First-principles data

DFT (r2SCAN) gives the strontium rhodium silver carbide Sr2RhAgC (#123) a luminous transmittance T_lum for a 10 nm thin film of 37 %, a spectral width of the hyperbolic regime of 0.00 eV and an average interband ε₂ between 800 and 2500 nm of 10.
DFT (r2SCAN) gives Y8CSe4S3 (#166) a luminous transmittance T_lum for a 10 nm thin film of 67 %, a spectral width of the hyperbolic regime of 0.00 eV and an average interband ε₂ between 800 and 2500 nm of 23.
r²SCAN+U predicts that the manganese zirconium niobium oxide Mn2ZrNbO8 (#65) has a luminous transmittance T_lum for a 10 nm thin film of 73 %, a spectral width of the hyperbolic regime of 1.18 eV and an average interband ε₂ between 800 and 2500 nm of 0.06.
DFT (r2SCAN) predicts that SrAg2Ga intermetallic (#194) has a luminous transmittance T_lum for a 10 nm thin film of 49 %, a spectral width of the hyperbolic regime of 0.05 eV and an average interband ε₂ between 800 and 2500 nm of 19.
DFT (r2SCAN) gives SrCa2LaAu4 intermetallic (#166) a luminous transmittance T_lum for a 10 nm thin film of 64 %, a spectral width of the hyperbolic regime of 0.00 eV and an average interband ε₂ between 800 and 2500 nm of 24.
DFT (r2SCAN) gives La4NS3 (#65) a luminous transmittance T_lum for a 10 nm thin film of 85 %, a spectral width of the hyperbolic regime of 0.00 eV and an average interband ε₂ between 800 and 2500 nm of 22.
DFT (r2SCAN) gives WP (P-6m2) a luminous transmittance T_lum for a 10 nm thin film of 29 %, a spectral width of the hyperbolic regime of 0.00 eV and an average interband ε₂ between 800 and 2500 nm of 6.3.
r²SCAN+rVV10 predicts that La8PSe4S3 (#166) has a luminous transmittance T_lum for a 10 nm thin film of 79 %, a spectral width of the hyperbolic regime of 0.00 eV and an average interband ε₂ between 800 and 2500 nm of 17.
DFT (r2SCAN) predicts that NiAs-type chromium(II) selenide (#194) has a luminous transmittance T_lum for a 10 nm thin film of 71 %, a spectral width of the hyperbolic regime of 0.00 eV and an average interband ε₂ between 800 and 2500 nm of 18.
DFT (r2SCAN) gives the radium silver oxide RaAgO2 (#123) a luminous transmittance T_lum for a 10 nm thin film of 90 %, a spectral width of the hyperbolic regime of 1.69 eV and an average interband ε₂ between 800 and 2500 nm of 0.61.
r²SCAN+rVV10 predicts that La8AsSe4S3 (#166) has a luminous transmittance T_lum for a 10 nm thin film of 78 %, a spectral width of the hyperbolic regime of 0.00 eV and an average interband ε₂ between 800 and 2500 nm of 15.
r²SCAN+rVV10 gives the gallium tin selenide GaSnSe3 (#36) a luminous transmittance T_lum for a 10 nm thin film of 48 %, a spectral width of the hyperbolic regime of 0.37 eV and an average interband ε₂ between 800 and 2500 nm of 2.5.
r²SCAN+rVV10 gives SrLaI4 (C2/c) a luminous transmittance T_lum for a 10 nm thin film of 89 %, a spectral width of the hyperbolic regime of 0.67 eV and an average interband ε₂ between 800 and 2500 nm of 1.1.
DFT (r2SCAN) predicts that ScMg2 intermetallic (#191) has a luminous transmittance T_lum for a 10 nm thin film of 38 %, a spectral width of the hyperbolic regime of 0.00 eV and an average interband ε₂ between 800 and 2500 nm of 37.
r²SCAN+rVV10 predicts that Hg2H3S2 (#1) has a luminous transmittance T_lum for a 10 nm thin film of 76 %, a spectral width of the hyperbolic regime of 1.56 eV and an average interband ε₂ between 800 and 2500 nm of 0.00.
DFT (r2SCAN) predicts that CaGeSi (R-3m) has a luminous transmittance T_lum for a 10 nm thin film of 27 %, a spectral width of the hyperbolic regime of 0.10 eV and an average interband ε₂ between 800 and 2500 nm of 1.7.